Calculated properties

Formula & Symmetry & System & Method & Remark & Result \\
\hline
BiCuTe$_{2}$ & P3m1 & - & PW91 & doubtful & mean Fermi velocity 3.634 10⁵ m/s \\
CuAgPd$_{2}$ & Fm$\bar{3}$m & - & PBE & - & mean Fermi velocity 3.155 10⁵ m/s \\
IrAl$_{2}$ & P4/mmm & - & PBEsol & doubtful & mean Fermi velocity 8.503 10⁵ m/s \\
titanium disulphide & P$\bar{3}$m1 & under biaxial strain of +1.5% in the (0001) plane & PBEsol & - & mean Fermi velocity 3.146 10⁵ m/s \\
MoGePt & I4mm & - & PBE & - & mean Fermi velocity 4.235 10⁵ m/s \\
L11 NiCu & R-3m & -1.6% uniaxial strain along [1-100] & LDA & - & mean Fermi velocity 3.736 10⁵ m/s; energy relative to the unstrained cell 2.564 meV/atom \\
platinum ditelluride & P$\bar{3}$m1 & under biaxial strain of +1% in the (10$\bar{1}$0) plane & PBE+D3(BJ) & doubtful & mean Fermi velocity 5.362 10⁵ m/s \\
FePt2Ni & P4/mmm & - & PBE & doubtful & mean Fermi velocity 3.219 10⁵ m/s \\